Computed values

BEEF-vdW predicts that NaScAsPO7 [P1] (remark: doubtful: it includes the strain energy of another functional's geometry) has an energy relative to the composition-weighted average of NaScAs2O7 and NaScP2O7 in their C2 forms of 2.936 meV per atom.